Simulation summary

Compound, Symmetry, Theory, Result
CsInI2, Pmma, r²SCAN+rVV10, computed smallest direct gap 2.84 eV
Sc2O2(SO4), I-42m, r2SCAN, ρ_calc 3.73 g/cm3; energy relative to competing phases 94 meV atom⁻¹; E_coh 5.87 eV atom⁻¹